First-principles data

alpha-Al2O3 (R-3c), C on O's site next to Mg on Al's site, charge -1, spin 1, about C1 symmetry, nucleus: Mg with 5 O at 1.93 to 2.17 Å and 1 C at 2.20 Å, part of the defect, 2.2 Å from the atom with the most spin; HSE06 (remark: the isotropic part lacks core polarization); ²⁵Mg A-tensor eigenvalue closest to zero -5.12 MHz; ²⁵Mg A-tensor eigenvalue ranked second by absolute value -5.16 MHz; ²⁵Mg HFC principal component Aii (largest in magnitude) -9.08 MHz
β-Ga2O3, complex formed by In incorporated on the Ga sublattice and Mg incorporated on the Ga sublattice, charge 0, spin 1/2, on the Ga site with 6 O at a mean 2.00 Å and the Ga site with 6 O at a mean 2.00 Å, about C1 symmetry, nucleus: Mg with 6 O at 1.97 to 2.16 Å, part of the defect, 2.13 Å from the atom with the most spin; HSE06 (remark: the isotropic part lacks core polarization); ²⁵Mg A-tensor eigenvalue closest to zero 1.42 MHz; ²⁵Mg A-tensor eigenvalue ranked second by absolute value 2.25 MHz; ²⁵Mg HFC principal component Aii (largest in magnitude) 2.26 MHz